Computed values

gaseous TiHCl3, name: trichlorohydridotitanium; binary-encounter-Bethe (BEB) theory on Hartree-Fock orbitals with an ωB97M-V threshold (remark: not checked against measurements; Hartree-Fock's electronic state may differ from DFT's); total electron ionization cross section at 12 eV 0.00335 Å²; total electron ionization cross section at 15 eV 0.882 Å²; total electron ionization cross section at 20 eV 4.06 Å²; total electron ionization cross section at 30 eV 8.12 Å²; total electron ionization cross section at 50 eV 11.4 Å²; total electron ionization cross section at 70 eV 12.1 Å²
gaseous GeF4(SMe2), name: (dimethyl sulfide)tetrafluorogermanium; binary-encounter-Bethe (BEB) theory on Hartree-Fock orbitals with an ωB97M-V threshold (remark: not checked against measurements); total electron ionization cross section at 12 eV 0.180 Å²; total electron ionization cross section at 15 eV 0.651 Å²; total electron ionization cross section at 20 eV 2.58 Å²; total electron ionization cross section at 30 eV 7.17 Å²; total electron ionization cross section at 50 eV 11.9 Å²; total electron ionization cross section at 70 eV 13.5 Å²
gaseous SnMe3(CF3), name: trimethyl(trifluoromethyl)tin; binary-encounter-Bethe (BEB) theory on Hartree-Fock orbitals with an ωB97M-V threshold (remark: not checked against measurements); total electron ionization cross section at 12 eV 0.490 Å²; total electron ionization cross section at 15 eV 1.51 Å²; total electron ionization cross section at 20 eV 4.58 Å²; total electron ionization cross section at 30 eV 9.86 Å²; total electron ionization cross section at 50 eV 14.7 Å²; total electron ionization cross section at 70 eV 16.0 Å²
gaseous ReO3Br, name: bromotrioxorhenium; binary-encounter-Bethe (BEB) theory on Hartree-Fock orbitals with an ωB97M-V threshold (remark: not checked against measurements; Hartree-Fock's electronic state may differ from DFT's); total electron ionization cross section at 12 eV 0.0102 Å²; total electron ionization cross section at 15 eV 0.670 Å²; total electron ionization cross section at 20 eV 2.64 Å²; total electron ionization cross section at 30 eV 6.05 Å²; total electron ionization cross section at 50 eV 9.23 Å²; total electron ionization cross section at 70 eV 10.2 Å²
gaseous TeO2F, name: fluorodioxotellurium; binary-encounter-Bethe (BEB) theory on Hartree-Fock orbitals with an ωB97M-V threshold (remark: not checked against measurements); total electron ionization cross section at 12 eV 0.0338 Å²; total electron ionization cross section at 15 eV 0.363 Å²; total electron ionization cross section at 20 eV 1.47 Å²; total electron ionization cross section at 30 eV 3.66 Å²; total electron ionization cross section at 50 eV 5.87 Å²; total electron ionization cross section at 70 eV 6.69 Å²
gaseous VOF2, name: difluorooxovanadium; binary-encounter-Bethe (BEB) theory on Hartree-Fock orbitals with an ωB97M-V threshold (remark: not checked against measurements; its ionization threshold is unsure; Hartree-Fock's electronic state may differ from DFT's); total electron ionization cross section at 12 eV 0.0240 Å²; total electron ionization cross section at 15 eV 0.0962 Å²; total electron ionization cross section at 20 eV 0.734 Å²; total electron ionization cross section at 30 eV 2.52 Å²; total electron ionization cross section at 50 eV 4.46 Å²; total electron ionization cross section at 70 eV 5.33 Å²
gaseous SbHCl2, name: dichlorohydridoantimony; binary-encounter-Bethe (BEB) theory on Hartree-Fock orbitals with an ωB97M-V threshold (remark: not checked against measurements); total electron ionization cross section at 12 eV 0.325 Å²; total electron ionization cross section at 15 eV 1.68 Å²; total electron ionization cross section at 20 eV 4.50 Å²; total electron ionization cross section at 30 eV 8.02 Å²; total electron ionization cross section at 50 eV 10.5 Å²; total electron ionization cross section at 70 eV 10.8 Å²
gaseous GeH3(SiH3), name: (silyl)germane; binary-encounter-Bethe (BEB) theory on Hartree-Fock orbitals with an ωB97M-V threshold (remark: not checked against measurements); total electron ionization cross section at 12 eV 0.280 Å²; total electron ionization cross section at 15 eV 1.58 Å²; total electron ionization cross section at 20 eV 4.01 Å²; total electron ionization cross section at 30 eV 7.17 Å²; total electron ionization cross section at 50 eV 9.01 Å²; total electron ionization cross section at 70 eV 9.00 Å²
gaseous ZrCl4(NCMe), name: (acetonitrile)tetrachlorozirconium; binary-encounter-Bethe (BEB) theory on Hartree-Fock orbitals with an ωB97M-V threshold (remark: not checked against measurements; Hartree-Fock's electronic state may differ from DFT's); total electron ionization cross section at 12 eV 0.315 Å²; total electron ionization cross section at 15 eV 2.63 Å²; total electron ionization cross section at 20 eV 7.84 Å²; total electron ionization cross section at 30 eV 14.9 Å²; total electron ionization cross section at 50 eV 20.6 Å²; total electron ionization cross section at 70 eV 21.8 Å²
gaseous MgBr2, name: magnesium dibromide; binary-encounter-Bethe (BEB) theory on Hartree-Fock orbitals with an ωB97M-V threshold (remark: not checked against measurements); total electron ionization cross section at 12 eV 0.547 Å²; total electron ionization cross section at 15 eV 2.75 Å²; total electron ionization cross section at 20 eV 5.77 Å²; total electron ionization cross section at 30 eV 8.94 Å²; total electron ionization cross section at 50 eV 10.8 Å²; total electron ionization cross section at 70 eV 10.7 Å²
gaseous RhFCl2, name: dichlorofluororhodium; binary-encounter-Bethe (BEB) theory on Hartree-Fock orbitals with an ωB97M-V threshold (remark: not checked against measurements; Hartree-Fock's electronic state may differ from DFT's); total electron ionization cross section at 12 eV 0.130 Å²; total electron ionization cross section at 15 eV 0.948 Å²; total electron ionization cross section at 20 eV 3.14 Å²; total electron ionization cross section at 30 eV 6.60 Å²; total electron ionization cross section at 50 eV 9.76 Å²; total electron ionization cross section at 70 eV 10.7 Å²
gaseous BH2(OH), name: hydroxyborane; binary-encounter-Bethe (BEB) theory on Hartree-Fock orbitals with an ωB97M-V threshold (remark: not checked against measurements); total electron ionization cross section at 12 eV 0.00550 Å²; total electron ionization cross section at 15 eV 0.285 Å²; total electron ionization cross section at 20 eV 1.10 Å²; total electron ionization cross section at 30 eV 2.54 Å²; total electron ionization cross section at 50 eV 3.80 Å²; total electron ionization cross section at 70 eV 4.16 Å²
gaseous Si(nPr)F3, name: trifluoro(propyl)silane; binary-encounter-Bethe (BEB) theory on Hartree-Fock orbitals with an ωB97M-V threshold (remark: not checked against measurements); total electron ionization cross section at 12 eV 0.0222 Å²; total electron ionization cross section at 15 eV 0.480 Å²; total electron ionization cross section at 20 eV 2.33 Å²; total electron ionization cross section at 30 eV 6.40 Å²; total electron ionization cross section at 50 eV 10.5 Å²; total electron ionization cross section at 70 eV 11.9 Å²
gaseous N2H2, name: diazene; binary-encounter-Bethe (BEB) theory on Hartree-Fock orbitals with an ωB97M-V threshold (remark: not checked against measurements); total electron ionization cross section at 12 eV 0.169 Å²; total electron ionization cross section at 15 eV 0.488 Å²; total electron ionization cross section at 20 eV 1.20 Å²; total electron ionization cross section at 30 eV 2.46 Å²; total electron ionization cross section at 50 eV 3.67 Å²; total electron ionization cross section at 70 eV 4.04 Å²
gaseous GeHMeCl2, name: dichloro(methyl)germane; binary-encounter-Bethe (BEB) theory on Hartree-Fock orbitals with an ωB97M-V threshold (remark: not checked against measurements); total electron ionization cross section at 12 eV 0.113 Å²; total electron ionization cross section at 15 eV 1.32 Å²; total electron ionization cross section at 20 eV 4.34 Å²; total electron ionization cross section at 30 eV 8.51 Å²; total electron ionization cross section at 50 eV 11.8 Å²; total electron ionization cross section at 70 eV 12.3 Å²
gaseous SbOF2, name: difluorooxoantimony; binary-encounter-Bethe (BEB) theory on Hartree-Fock orbitals with an ωB97M-V threshold (remark: not checked against measurements); total electron ionization cross section at 12 eV 0.0156 Å²; total electron ionization cross section at 15 eV 0.257 Å²; total electron ionization cross section at 20 eV 1.10 Å²; total electron ionization cross section at 30 eV 3.12 Å²; total electron ionization cross section at 50 eV 5.18 Å²; total electron ionization cross section at 70 eV 5.98 Å²